Cr5Re2 (space group I4/mmm) by revTPSS (remark: doubtful: it includes the strain energy of another functional's geometry) → formation energy from the elements 0.06 eV/atom